Task: estimate the r2SCAN meta-GGA result for Ti3W (space group P21/m).
Answer: energy of formation 0.0 eV per atom

Q: What does r2SCAN+U give for Fe2O2(TeO3) (space group P21/c)?
A: The energy of formation is -1.5 eV per atom.

Task: estimate the r2SCAN+rVV10 result for ordered GeSe0.5S0.5 (space group Pmc2_1, #26).
Answer: energy of formation -0.2 eV per atom

Task: estimate the r2SCAN meta-GGA result for ordered Ba0.5Sr0.5MoO3 (space group P4/mmm, #123).
Answer: energy of formation -2.6 eV per atom

Q: What does r2SCAN+rVV10 give for anti-Th3P4-type Nd4Sb3?
A: The energy of formation is -1.3 eV per atom.

Task: estimate the r2SCAN+rVV10 result for La1 S6 Sb3 (space group P2_1/m, #11).
Answer: energy of formation -0.9 eV per atom

Q: What does rev-vdW-DF2 give for Cu2 Te3 Ti1 (space group C2/m, #12)?
A: The energy of formation is -0.4 eV per atom.

Q: What does r2SCAN+rVV10 give for TlAsF6 (thallium hexafluoroarsenate) (space group R-3, #148)?
A: The energy of formation is -2.4 eV per atom.

Q: What does r2SCAN meta-GGA give for YPtAl (space group Pnma)?
A: The energy of formation is -1.2 eV per atom.

Q: What does r2SCAN meta-GGA give for Cd2TeSe (space group R3m)?
A: The energy of formation is -0.6 eV per atom.

Task: estimate the r2SCAN meta-GGA result for Li1 Mg1 Mo1 O6 Y1 (space group P2_1, #4).
Answer: energy of formation -2.8 eV per atom

Task: estimate the r2SCANh result for Al1 N1 O1 Zn1 (space group Pmc2_1, #26).
Answer: energy of formation -1.7 eV per atom

Q: What does r2SCAN meta-GGA give for half-Heusler MgAuSn (space group F-43m, #216)?
A: The energy of formation is -0.5 eV per atom.

Task: estimate the r2SCAN meta-GGA result for Ga1 Si1 Ti1 (space group Cmcm, #63).
Answer: energy of formation -0.5 eV per atom

Q: What does r2SCAN meta-GGA give for Fe7Co (space group R-3m)?
A: The energy of formation is -0.1 eV per atom.

Q: What does r2SCAN+U give for O6 Rh2 Te1 (space group Pnnm, #58)?
A: The energy of formation is -1.1 eV per atom.

Q: What does r2SCAN+rVV10 give for In2C4As2N2H16Se7 (space group C2/c, #15)?
A: The energy of formation is -0.3 eV per atom.

Q: What does r2SCAN meta-GGA give for B1 C1 Sc1 (space group P6_3/mmc, #194)?
A: The energy of formation is -0.6 eV per atom.

Q: What does r2SCAN meta-GGA give for B2 La3 N5 (space group P2_1/c, #14)?
A: The energy of formation is -1.6 eV per atom.

Task: estimate the r2SCAN+rVV10 result for NbI3Cl (space group C2/m).
Answer: energy of formation -0.8 eV per atom

Task: estimate the r2SCAN+rVV10 result for Au3 Ba1 Sn4 (space group P4/mmm, #123).
Answer: energy of formation -0.4 eV per atom

Task: estimate the r2SCAN meta-GGA result for Ag5 Bi1 O4 (space group P2_1/c, #14).
Answer: energy of formation -0.4 eV per atom

Q: What does HSE06 hybrid DFT give for Ag2 Be1 Se4 Sn1 (space group I-4, #82)?
A: The energy of formation is -0.5 eV per atom.

Q: What does r2SCANh give for Cd1 Ga1 S1 Sb1 (space group R3m, #160)?
A: The energy of formation is -0.5 eV per atom.

Q: What does r2SCAN meta-GGA give for Al2TiO5 (space group Pnma)?
A: The energy of formation is -3.0 eV per atom.
Measurements on Al2TiO5 (Cmcm) find a formation enthalpy of -2607 kJ/mol (298 K).

Q: What does r2SCAN meta-GGA give for Nb1 Ru6 Sc5 (space group Immm, #71)?
A: The energy of formation is -0.6 eV per atom.

Task: estimate the r2SCAN+U result for pyrochlore yttrium pyrogermanate (space group Fd-3m, #227).
Answer: energy of formation -2.9 eV per atom

Task: estimate the r2SCAN meta-GGA result for Ag2 Ba2 Te3 (space group C2/m, #12).
Answer: energy of formation -1.2 eV per atom

Q: What does r2SCAN+rVV10 give for C1 Ge1 Sc3 (space group Pm-3m, #221)?
A: The energy of formation is -0.9 eV per atom.

Q: What does r2SCAN meta-GGA give for ZrO2 (space group P42/nmc)?
A: The energy of formation is -3.7 eV per atom.
When ZrO2 (baddeleyite, P21/c) is measured, the formation enthalpy is -1100.6 kJ/mol, or -3.8023 eV/atom.

Q: What does r2SCAN meta-GGA give for Na1 Se2 Tb1 (space group R-3m, #166)?
A: The energy of formation is -2.0 eV per atom.

Q: What does r2SCAN+rVV10 give for Li2 Se4 Sn1 Zn1 (space group I-4, #82)?
A: The energy of formation is -0.9 eV per atom.